Simulation summary

[r2SCAN + spin-orbit coupling] AgMnTe2 (P21/m, no. 11): anisotropy constant K = 1.99 MJ/m³, magnetocrystalline anisotropy (MCA) = 1.3 meV per magnetic atom, μ₀H_a = 11 T, κ (magnetic hardness) = 3.53, theoretical (BH)_max = 40 kJ/m³, spin-only saturation magnetization μ₀M_s = 0.45 T
[r²SCAN] ZrPt6Cd (P4/mmm): mean Bader charge on zirconium atoms = 1.96 e, mean Bader charge on platinum atoms = -0.45 e, mean Bader charge on cadmium atoms = 0.73 e
[r²SCAN] LaPt3Ga6 (P21/m, no. 11): Ga 4s orbital occupancy per atom = 1.1, normalized first moment of the occupied Ga 4s projected density of states about EF = -6.82 eV, Ga 4p orbital occupancy per atom = 2.0, normalized first moment of the occupied Ga 4p projected density of states about EF = -3.75 eV
[r²SCAN] V4ZnC2S (P-6m2, no. 187): DOS(EF) = 0.72 per eV per atom
[r²SCAN] Tl4PbU3O12 (Im-3m, no. 229): Tl-site Vzz = 5.46 ×10²¹ V/m², thallium electric field gradient (EFG) asymmetry parameter = 0.00, Pb-site Vzz = 0.00 ×10²¹ V/m², U-site Vzz = 34.7 ×10²¹ V/m², uranium electric field gradient (EFG) asymmetry parameter = 0.00
[r²SCAN] Ti4AgIn3 (I4/mmm, no. 139): Ag–In nearest-neighbor distance = 2.94 Å, dNN(In–In) = 2.94 Å, dNN(Ti–Ti) = 2.94 Å
[r2SCAN+rVV10] AgCuBr2 (Cm): conduction-band mass along the layers = 0.42 mₑ, conduction-band density-of-states effective mass = 0.37 mₑ, NC (300 K) = 5.7e+18 per cm³, splitting between the lowest and second-lowest conduction bands = 2.35 eV, hole effective mass mh* = 1.7 mₑ, effective mass of holes within the layers = 1.3 mₑ
[r²SCAN] YSi3N5 (P212121, no. 19): elastic stiffness constant C44 = 98.4 GPa, elastic stiffness constant C55 = 98.4 GPa, elastic stiffness constant C66 = 113 GPa
[HSE] distrontium rhodate (Sr2RhO4) (I4/mmm, no. 139): magnitude of the largest Rh magnetic moment within atomic spheres = 0.53 μ_B, magnitude of the largest O magnetic moment within atomic spheres = 0.17 μ_B
[r²SCAN] NbPdAl (I4mm): absolute value of eQV_zz/h at the palladium nucleus = 0.811 MHz, highest Pd NQR frequency = 0.243 MHz, Al-site Vzz = -0.90 ×10²¹ V/m², aluminum electric field gradient (EFG) asymmetry parameter = 0.00, absolute value of eQV_zz/h at the aluminum nucleus = 3.19 MHz, highest Al NQR frequency = 0.957 MHz
[r²SCAN] Fe2GaAl (I4/mmm, no. 139): V/N = 12.9 A^3/atom
[HSE] CdAlI4 (P-1, no. 2): calculated Eg = 3.22 eV
[r²SCAN] Sc6AuP2Se3 (C2/m, no. 12): unscreened Drude plasma energy = 2.55 eV, minimum unscreened ħω_p over polarizations = 1.99 eV, lowest plasmon energy ħω_pl = 16.69 eV, absorptance averaged over the solar spectrum in the opaque limit = 55 %, luminous transmittance of a 10 nm thick film = 55 %, hyperbolic window width = 0.00 eV
[r2SCAN+rVV10] C4H5IN4O2 (P-1, no. 2): energy separation between the two highest valence bands = 0.02 eV
[r²SCAN] Ag2AuSiS4 (I-42m, no. 121) (remark: metallic, and in good metals electrons carry most of the heat): bulk modulus divided by modulus of rigidity = 4.10, longitudinal speed of sound = 4.08 km/s, vt = 1.75 km/s, average acoustic velocity = 1.98 km/s, θD = 212 K, glass limit of κ_lat = 0.55 W/(m·K)
[r²SCAN] GdMoN3 (C2/c, no. 15): electron effective mass = 2.20 mₑ